Simulation summary

formula, space group, case, theory, remark, result
interstitial H in amorphous InGaZnO4 of low density (4.75 g/cm³), -, "charge +1, as a hydroxyl whose O is bonded to Ga at 1.81 Å, Zn at 1.96 Å, with the next O 1.46 Å from H", r²SCAN, a learned potential made the glass; this method's wavenumbers just missed their lab check, harmonic vibrational frequency of the O-H stretch 2420 cm^-1; O-H bond length 1.034 Å; Bader charge of the hydrogen atom 0.63 e
yttrium- and gallium-doped Pca2_1 ZrO2 with the two dopants on 6.25% and 6.25% of the cation sites respectively and 3.12% of the O sites vacant for charge compensation, -, "relaxed lattice parameters and positions (zero stress), one Zr28Y2Ga2O62 SQS, no configurational averaging", r2SCAN+rVV10, -, effective coordination number of O 3.3; average bond length of O 2.131 Å
β-LiAg, Pm-3m, r2SCAN-relaxed structure, HSE, -, vF (Fermi-surface average) 12.9 ×10⁵ m/s
"disordered RuO2 layer on Ru(0001), with 3.8 OH per nm² (a model of ruthenium's native oxide)", -, "reaction BuSH → SBu* + H* (by S-H scission; BuSH = butanethiol), 1.57 nm² cell, gas at 10 Pa", transition-state theory on rev-vdW-DF2//r2SCAN+rVV10, this method missed its lab check on sticking probabilities; its electronic state is in doubt; one patch of a glass that a learned potential made, log10 of the rate constant from the adsorbed state in s⁻¹ at 250 °C 10.7